{"formula": "SrLa2MgRu", "sg": "P4/mmm", "xc": "r²SCAN", "mean atomic volume [A^3/atom]": 33}
{"formula": "Li4GaBr5", "sg": "P3m1", "xc": "r2SCAN+rVV10 shifted to the HSE06 gap", "refractive index in the long-wavelength limit": 1.79, "high-frequency dielectric constant": 3.19, "index of refraction at 589 nm": 1.84, "optical anisotropy Δn in the long-wavelength limit": 0.041, "birefringence (λ = 589 nm)": 0.045, "νd": 21}
{"formula": "Sr2IrSbN", "sg": "P4/mmm", "xc": "r2SCAN+rVV10", "incompressibility [GPa]": 72}
{"formula": "Sc4Mg5Hf", "sg": "P4/mmm", "xc": "r²SCAN", "first-neighbor distance r(Mg–Hf) [Å]": 3.04, "first-neighbor distance r(Sc–Mg) [Å]": 3.07}
{"formula": "Ni5ZnGa4", "sg": "P4/mmm", "xc": "r²SCAN", "resistivity–mean free path product along the worst axis [×10⁻¹⁶ Ω m²]": 9.29}
{"formula": "Na2Ca3Si6O16", "sg": "P-1", "xc": "r²SCAN", "Si 3p PDOS per atom integrated over occupied states": 0.9, "occupied Si 3p band center relative to the valence band maximum [eV]": -4.39, "O 2p PDOS per atom integrated over occupied states": 5.2, "occupied O 2p band center relative to the valence band maximum [eV]": -2.50}
{"formula": "Mg5MnRh6", "sg": "Cmmm", "xc": "r²SCAN", "d(log moment)/d(log volume)": 0.68, "bulk modulus under hydrostatic loading [GPa]": 134}
{"formula": "Ag2Zn8Al3", "sg": "P2/m", "xc": "r²SCAN", "real part ε1 of the complex permittivity for 633 nm light": -22, "absorptive part ε2 of the complex permittivity for 633 nm light": 26}